DFT results

DFT-r2SCAN predicts that WSiC2 (Pm) (+1.5% uniaxial strain along [010], other dimensions held) has a DOS within ~0.4 eV of EF of 0.320 states/eV per atom, an E(ε) − E(0) of 3.112 meV atom⁻¹ and a stress along the uniaxial loading direction (positive for tension) of 5.925 GPa.

PBEsol+SOC gives SrLiSn (P63/mmc) (+1% biaxial strain in the (0001) plane) (remark: doubtful) a DOS within ~0.4 eV of EF of 0.219 states/eV per atom.

SCAN predicts that PbSi5Ge4C2 (Cm) (+1.5% biaxial strain in the (001) plane, other dimensions held) has a DOS within ~0.4 eV of EF of 0.093 states/eV per atom.

DFT-PBEsol predicts that Zr3NbMo2N6 (Cm) (+1% biaxial strain in the (010) plane) has a DOS within ~0.4 eV of EF of 0.344 states/eV per atom, an E(ε) − E(0) of 3.973 meV atom⁻¹ and a mean in-plane normal stress in the tension-positive convention of 5.680 GPa.

PBE+D3(BJ) predicts that W3NbS7Se (P3m1) has a DOS within ~0.4 eV of EF of 0.191 states/eV per atom.

DFT (LDA) gives InAgO (Cmme, #67) a DOS within ~0.4 eV of EF of 0.124 states/eV per atom.

SCAN predicts that HfWVC3 (P-3m1, #164) (at 10 gigapascals) has a DOS within ~0.4 eV of EF of 0.388 states/eV per atom.

RPBE predicts that TiMo2SnSe8 (C2/m, #12) has a DOS within ~0.4 eV of EF of 0.492 states/eV per atom.

DFT-PBEsol predicts that Hf3Zr3SiC2N3 (Cm, #8) ((001) plane strained biaxially by +1.6%, remaining dimensions unchanged) has a DOS within ~0.4 eV of EF of 0.285 states/eV per atom, an E(ε) − E(0) of 10.16 meV atom⁻¹ and a mean in-plane normal stress in the tension-positive convention of 7.695 GPa.

DFT-PBE gives ZrMn6Al3As3 (P-6m2) (+4.5% biaxial strain in the (0001) plane) a DOS within ~0.4 eV of EF of 0.556 states/eV per atom, a spin polarisation in the vicinity of the Fermi level of -5.40 % and a maximum site-projected spin moment of 2.080 μ_B.

DFT-PBE predicts that MoCrB4 (P6/mmm, #191) ([1-100] axis strained uniaxially by +2.25%) has a DOS within ~0.4 eV of EF of 0.454 states/eV per atom, a maximum site-projected spin moment of 1.935 μ_B, an E(ε) − E(0) of 6.612 meV atom⁻¹ and a stress along the uniaxial loading direction (positive for tension) of 11.23 GPa.

DFT-PBE gives Ag2Cu7Sn2Sb (P3m1, #156) a DOS within ~0.4 eV of EF of 0.242 states/eV per atom.

DFT-PBEsol predicts that HfMo5CN5 (P3m1) (-2.25% biaxial strain in the (0001) plane, other dimensions held) has a DOS within ~0.4 eV of EF of 0.390 states/eV per atom.

DFT-PBE predicts that La2NiAl8 (P4/mmm, #123) ([001]–[110] shear strain: +2.25%) has a DOS within ~0.4 eV of EF of 0.400 states/eV per atom, an E(ε) − E(0) of 1.383 meV atom⁻¹ and a τ_shear of 0.981 GPa.

DFT-r2SCAN gives Pt4S3Se3Te2 (Pm, #6) ([010] axis strained uniaxially by +0.8%) a DOS within ~0.4 eV of EF of 0.189 states/eV per atom.

DFT-PBEsol predicts that TiFeO4 (C222, #21) ([110] axis strained uniaxially by +0.75%) has a DOS within ~0.4 eV of EF of 0.410 states/eV per atom, a maximum site-projected spin moment of 2.148 μ_B, an E(ε) − E(0) of 0.191 meV atom⁻¹ and a stress along the uniaxial loading direction (positive for tension) of 1.101 GPa.